First-principles data

We ran derived from AMSET without the carriers' screening of phonons (r²SCAN's bands fitted to HSE06's, with spin-orbit coupling), and from the phonons' Boltzmann equation (r²SCAN+rVV10) on AsTe2 (P2_1/c, No. 14) (temperature: 300) and found that its dimensionless figure of merit at 900 K, optimised over electron concentration, with the phonon thermal conductivity scaled from 300 K is 2.48.
We ran derived from AMSET without the carriers' screening of phonons (r²SCAN's bands fitted to HSE06's, with spin-orbit coupling), and from the phonons' Boltzmann equation (r²SCAN+rVV10) on ordered MgSnAs0.5P1.5 (C2, No. 5) and found that its dimensionless figure of merit at 900 K, optimised over electron concentration, with the phonon thermal conductivity scaled from 300 K is 0.35.
We ran derived from AMSET without the carriers' screening of phonons (r²SCAN's bands fitted to HSE06's, with spin-orbit coupling), and from the phonons' Boltzmann equation (r²SCAN) on Sc3LaTe6 (C2/m, No. 12) (temperature: 300) and found that its dimensionless figure of merit at 900 K, optimised over electron concentration, with the phonon thermal conductivity scaled from 300 K is 0.95.
When Te8S (C2, No. 5) (temperature: 300) is calculated with derived from AMSET without the carriers' screening of phonons (r²SCAN's bands fitted to HSE06's, with spin-orbit coupling), and from the phonons' Boltzmann equation (r²SCAN+rVV10), the dimensionless figure of merit at 900 K, optimised over electron concentration, with the phonon thermal conductivity scaled from 300 K is 2.02.
When ZnLa2RaTe5 (I4/mcm, No. 140) (temperature: 300) is calculated with derived from AMSET without the carriers' screening of phonons (r²SCAN's bands fitted to HSE06's, with spin-orbit coupling), and from the phonons' Boltzmann equation (r²SCAN), the dimensionless figure of merit at 900 K, optimised over electron concentration, with the phonon thermal conductivity scaled from 300 K is 0.75.
When Cu2BaO4 (Cmmm, No. 65) (temperature: 300) is calculated with derived from AMSET without the carriers' screening of phonons (r²SCAN's bands fitted to HSE06's, with spin-orbit coupling), and from the phonons' Boltzmann equation (r²SCAN), the dimensionless figure of merit at 900 K, optimised over electron concentration, with the phonon thermal conductivity scaled from 300 K is 0.11.
We ran derived from AMSET without the carriers' screening of phonons (r²SCAN's bands fitted to HSE06's, with spin-orbit coupling), and from the phonons' Boltzmann equation (r²SCAN) on chalcopyrite CuBSe2 (I-42d) (temperature: 300) and found that its dimensionless figure of merit at 900 K, optimised over electron concentration, with the phonon thermal conductivity scaled from 300 K is 0.92.
When WYBaKO6 (F-43m, No. 216) (temperature: 300) is calculated with derived from AMSET without the carriers' screening of phonons (r²SCAN's bands fitted to HSE06's, with spin-orbit coupling), and from the phonons' Boltzmann equation (r²SCAN), the dimensionless figure of merit at 900 K, optimised over electron concentration, with the phonon thermal conductivity scaled from 300 K is 0.56.
We ran derived from AMSET without the carriers' screening of phonons (r²SCAN's bands fitted to HSE06's, with spin-orbit coupling), and from the phonons' Boltzmann equation (r²SCAN) on Cd2Te3O8 (C2/c, No. 15) (temperature: 900, bands: hse06, carriers: electrons, doping: 19) and found that its dimensionless figure of merit at 900 K, optimised over electron concentration, with the phonon thermal conductivity scaled from 300 K is 0.26.
When InNi4Tl3O14 (R-3m, No. 166) (temperature: 900, bands: hse06, carriers: electrons, doping: 19) is calculated with derived from AMSET without the carriers' screening of phonons (r²SCAN's bands fitted to HSE06's, with spin-orbit coupling), and from the phonons' Boltzmann equation (r²SCAN+U), the dimensionless figure of merit at 900 K, optimised over electron concentration, with the phonon thermal conductivity scaled from 300 K is 0.61.
When Sr2SbI (R-3m) (temperature: 300) is calculated with derived from AMSET without the carriers' screening of phonons (r²SCAN's bands fitted to HSE06's, with spin-orbit coupling), and from the phonons' Boltzmann equation (r²SCAN+rVV10), the dimensionless figure of merit at 900 K, optimised over electron concentration, with the phonon thermal conductivity scaled from 300 K is 1.37.
We ran derived from AMSET without the carriers' screening of phonons (r²SCAN's bands fitted to HSE06's, with spin-orbit coupling), and from the phonons' Boltzmann equation (r²SCAN) on SnGa4O8 (C2/m, No. 12) and found that its dimensionless figure of merit at 900 K, optimised over electron concentration, with the phonon thermal conductivity scaled from 300 K is 0.050.
We ran derived from AMSET without the carriers' screening of phonons (r²SCAN's bands fitted to HSE06's, with spin-orbit coupling), and from the phonons' Boltzmann equation (r²SCAN) on AcAs (Fm-3m, No. 225) (temperature: 900, bands: hse06, carriers: electrons, doping: 19) and found that its dimensionless figure of merit at 900 K, optimised over electron concentration, with the phonon thermal conductivity scaled from 300 K is 0.47.